DFT results

B-V2O5 in C2/c by r2SCAN → high-frequency dielectric constant ε_∞ 7.94, lowest optical phonon frequency 103 cm⁻¹, max. Gamma-point phonon frequency (incl. LO/TO splitting) 1008 cm⁻¹, refractive index for light polarised along the slowest principal axis 3.23, largest principal component of the Born dynamical charge on vanadium 8.91 e; vs expt.: V2O5 (Pmmn): electronic permittivity 4
PbO in P4/nmm by r2SCAN → high-frequency dielectric constant ε_∞ 5.56, lowest optical phonon frequency at Γ 82 cm⁻¹, max. Gamma-point phonon frequency (incl. LO/TO splitting) 485 cm⁻¹, average polar-mode frequency ⟨ω⟩ 249 cm⁻¹
LiSbP2Se6 in P-31c by r2SCAN → high-frequency dielectric constant ε_∞ 7.76, lowest optical phonon frequency at Γ 15 cm⁻¹, max. Gamma-point phonon frequency (incl. LO/TO splitting) 480 cm⁻¹
Pt2CsSe3 in R-3m by r2SCAN → high-frequency dielectric constant ε_∞ 8.39
HfS3 in P21/m by r2SCAN → high-frequency dielectric constant ε_∞ 6.80
Na2TiO3 in C2/c by HSE06 → high-frequency dielectric constant ε_∞ 3.66, lowest optical phonon frequency at Γ -51 cm⁻¹, max. Gamma-point phonon frequency (incl. LO/TO splitting) 702 cm⁻¹
Hf2LiCsS5 in Cm by r2SCAN → high-frequency dielectric constant ε_∞ 4.80
Ta2BaK2O7 in I4/mmm by r2SCAN → high-frequency dielectric constant ε_∞ 3.94, lowest optical phonon frequency at Γ 69 cm⁻¹, max. Gamma-point phonon frequency (incl. LO/TO splitting) 828 cm⁻¹, lowest IR-active phonon frequency 109 cm⁻¹, birefringence in the static limit 3.99